complex of one oxygen vacancy and 2 hydrogen atoms near the interface of Al2O3 on GaN(0001), 1.1 Å deep in a-Al2O3 on Ga-face GaN (0001), interface 1
functional: r2SCAN
remark: one site in one model; the same calculation in HSE06 missed its lab check
transition level above valence band of GaN (+2/0): 1.72 eV

F on N's site with added H near the interface of Si3N4 on the polar faces of GaN, 1.2 Å into the GaN from interface 1, the Ga face, (0001), of GaN against Si3N4
functional: TASK
remark: one site in one model; one charge is only metastable; includes a wider rearrangement of the stack; its rebonding leaves an atom further out short of a bond; the same calculation in HSE06 missed its lab check
transition level above valence band of GaN (+1/0): 4.33 eV
transition level above valence band of GaN (+1/-1): 3.66 eV

a Ga vacancy near the interface of SiO2 on the polar faces of GaN, 6.0 Å into the GaN from interface 1, the Ga face, (0001), of GaN against SiO2, at a site bonded to 4 N
functional: HSE06
remark: one site in one model; this method missed its lab check
transition level above valence band of GaN (0/-1): 1.40 eV
transition level below conduction band of GaN (0/-1): 1.81 eV
transition level above valence band of amorphous SiO2 (0/-1): 2.42 eV
transition level below conduction band of amorphous SiO2 (0/-1): 5.06 eV

complex of one oxygen vacancy and 2 hydrogen atoms near the interface of HfO2 on GaN(0001), 0.8 Å deep in a-HfO2 on Ga-face GaN (0001), interface 1
functional: HISS
remark: one site in one model; includes a wider rearrangement of the stack; the same calculation in HSE06 missed its lab check
transition level above valence band of GaN (+2/0): 2.96 eV

V_O near the Al2SiO5/GaN(0001) interface, 4.0 Å into a-Al2SiO5, interface 1 = Ga-face (0001) GaN in contact with Al2SiO5, site bonded to 2 Al + 1 Si
functional: HSE06
remark: one site in one model; a metastable level; a nearby site is lower; a lower state of another sort isn't counted; includes a wider rearrangement of the stack; this method missed its lab check
transition level above valence band of GaN (+1/0): 2.13 eV
transition level below conduction band of GaN (+1/0): 1.08 eV
transition level above valence band of amorphous Al2SiO5 (+1/0): 2.98 eV
transition level below conduction band of amorphous Al2SiO5 (+1/0): 2.74 eV

Al vacancy near the pseudomorphic Al0.25Ga0.75N/GaN(0001) interface, Ga-polar (0001) GaN/Al0.25Ga0.75N interface 1, 4.2 Å into the Al0.25Ga0.75N, site with 4 N bonds
functional: r2SCAN
remark: one site in one model; one charge is only metastable; the defect moves or rebonds away from this site; the same calculation in HSE06 missed its lab check
transition level above valence band of GaN (+4/+3): -0.42 eV

near-interface interstitial H atom in the pseudomorphic Al0.5Ga0.5N-on-GaN(0001) stack, 2.7 Å into GaN, measured from its Ga-face (0001) junction with Al0.5Ga0.5N (interface 1), N coordination 1 at defect charge +1, Ga coordination 3 at defect charge -1
functional: HISS
remark: one site in one model; its depth differs with its charge; the same calculation in HSE06 missed its lab check
transition level above valence band of GaN (+1/-1): 3.39 eV